compound & space group & theory & remark & result \\
\hline
PbHgS2 & R3m & PET-OMat-S (machine-learned potential) & - & elastic stiffness coefficient c$_{11}$ 45.54 GPa; elastic stiffness coefficient c$_{12}$ 33.85 GPa; elastic stiffness coefficient c$_{13}$ 26.91 GPa; elastic stiffness coefficient c$_{33}$ 45.19 GPa; elastic stiffness coefficient c$_{44}$ -8.22 GPa \\
In & Im$\bar{3}$m, cubic & PET-OMat-S (machine-learned potential) & - & elastic stiffness coefficient c$_{11}$ 43.29 GPa; elastic stiffness coefficient c$_{12}$ 35.20 GPa; elastic stiffness coefficient c$_{44}$ -0.10 GPa \\
Cd$_7$Si & P4/mmm, tetragonal & MACE-MPA-0 (machine-learned potential) & - & elastic stiffness coefficient c$_{11}$ 58.52 GPa; elastic stiffness coefficient c$_{12}$ 38.09 GPa; elastic stiffness coefficient c$_{13}$ 37.61 GPa; elastic stiffness coefficient c$_{33}$ 62.89 GPa; elastic stiffness coefficient c$_{44}$ -3.22 GPa \\
Na$_3$AgO$_2$ & R$\bar{3}$m, rhombohedral & MACE-MPA-0 (machine-learned potential) & - & elastic stiffness coefficient c$_{11}$ 48.68 GPa; elastic stiffness coefficient c$_{12}$ 31.32 GPa; elastic stiffness coefficient c$_{13}$ 24.97 GPa; elastic stiffness coefficient c$_{33}$ 45.07 GPa; elastic stiffness coefficient c$_{44}$ 0.27 GPa \\
NbLiBr$_3$ & P6$_3$/mmc, hexagonal & r²SCAN & - & elastic stiffness coefficient c$_{11}$ 35.24 GPa; elastic stiffness coefficient c$_{12}$ 30.80 GPa; elastic stiffness coefficient c$_{13}$ 10.43 GPa; elastic stiffness coefficient c$_{33}$ 48.09 GPa; elastic stiffness coefficient c$_{44}$ -1.48 GPa \\
CuBa$_2$Te$_3$ & P$\bar{6}$, hexagonal & PET-OMat-S (machine-learned potential) & - & elastic stiffness coefficient c$_{11}$ 34.57 GPa; elastic stiffness coefficient c$_{12}$ 35.92 GPa; elastic stiffness coefficient c$_{13}$ -1.97 GPa; elastic stiffness coefficient c$_{33}$ 47.15 GPa; elastic stiffness coefficient c$_{44}$ -1.86 GPa \\
Mn$_3$CrO$_6$ & R3, rhombohedral & PET-OMat-S (machine-learned potential) & - & elastic stiffness coefficient c$_{11}$ 247.3 GPa; elastic stiffness coefficient c$_{12}$ 159.1 GPa; elastic stiffness coefficient c$_{13}$ 113.1 GPa; elastic stiffness coefficient c$_{33}$ 235.7 GPa; elastic stiffness coefficient c$_{44}$ 4.53 GPa \\
GaBSF4 & F-43m & SevenNet-0 (machine-learned potential) & - & elastic stiffness coefficient c$_{11}$ 40.07 GPa; elastic stiffness coefficient c$_{12}$ 20.20 GPa; elastic stiffness coefficient c$_{44}$ -16.48 GPa \\
Sn$_2$CuAuNi$_4$ & R$\bar{3}$m, rhombohedral & PET-OMat-S (machine-learned potential) & - & elastic stiffness coefficient c$_{11}$ 228.1 GPa; elastic stiffness coefficient c$_{12}$ 119.9 GPa; elastic stiffness coefficient c$_{13}$ 99.67 GPa; elastic stiffness coefficient c$_{33}$ 228.8 GPa; elastic stiffness coefficient c$_{44}$ 23.89 GPa \\
Fe2AsBr & R-3m & PET-OMat-S (machine-learned potential) & - & elastic stiffness coefficient c$_{11}$ 90.51 GPa; elastic stiffness coefficient c$_{12}$ 79.60 GPa; elastic stiffness coefficient c$_{13}$ 23.90 GPa; elastic stiffness coefficient c$_{33}$ 94.37 GPa; elastic stiffness coefficient c$_{44}$ -3.80 GPa \\
ZrSi$_5$N$_8$ & I$\bar{4}$, tetragonal & LDA & doubtful: the cell is unstable against strain in DFT & elastic stiffness coefficient c$_{11}$ -114.9 GPa; elastic stiffness coefficient c$_{12}$ 669.8 GPa; elastic stiffness coefficient c$_{13}$ 190.3 GPa; elastic stiffness coefficient c$_{33}$ 249.8 GPa; elastic stiffness coefficient c$_{44}$ 110.1 GPa \\
Ni$_2$OsSi & Fm$\bar{3}$m, cubic & SevenNet-l3i5 (machine-learned potential) & - & elastic stiffness coefficient c$_{11}$ 157.8 GPa; elastic stiffness coefficient c$_{12}$ 259.7 GPa; elastic stiffness coefficient c$_{44}$ -111.7 GPa \\
ScLaO$_3$ & P3m1, trigonal & MACE-MPA-0 (machine-learned potential) & doubtful: the cell is unstable against strain in DFT & elastic stiffness coefficient c$_{11}$ 152.1 GPa; elastic stiffness coefficient c$_{12}$ 132.8 GPa; elastic stiffness coefficient c$_{13}$ 62.09 GPa; elastic stiffness coefficient c$_{33}$ 117.6 GPa; elastic stiffness coefficient c$_{44}$ 45.22 GPa \\
LiVOS & P3m1 & PET-OMat-S (machine-learned potential) & doubtful: it relaxed to a cell whose proportions differ from the given one's by over 8% & elastic stiffness coefficient c$_{11}$ 99.31 GPa; elastic stiffness coefficient c$_{12}$ 114.0 GPa; elastic stiffness coefficient c$_{13}$ 19.46 GPa; elastic stiffness coefficient c$_{33}$ 140.7 GPa; elastic stiffness coefficient c$_{44}$ -224.5 GPa \\
CsCl-type GaNi & - & SevenNet-l3i5 (machine-learned potential) & - & elastic stiffness coefficient c$_{11}$ 143.6 GPa; elastic stiffness coefficient c$_{12}$ 146.0 GPa; elastic stiffness coefficient c$_{44}$ 44.44 GPa \\
AuCa$_2$N & Fm$\bar{3}$m, cubic & LAK & doubtful: the cell is unstable against strain in DFT & elastic stiffness coefficient c$_{11}$ 184.5 GPa; elastic stiffness coefficient c$_{12}$ 21.11 GPa; elastic stiffness coefficient c$_{44}$ -29.75 GPa \\